DFT results

Crystal	Case	Method	Remark	Energy relative to the wurtzite film [meV per formula unit]
h-BN-like AlN with 33.3% Sc substitution on the cation sublattice, layers constrained to be planar	film constrained in plane to the (0001) net of the wurtzite phase, equibiaxial strain -3%, alloy modeled by one Al<sub>32</sub>Sc<sub>16</sub>N<sub>48</sub> SQS	r2SCAN	not checked against measurements	476.7
layered hexagonal (held flat) GaN with B on 16.7% of the cation sites	clamped to the wurtzite phase's (0001) plane at -2% biaxial strain, one quasi-random Ga40B8N48 cell	LDA	not checked against measurements	481.2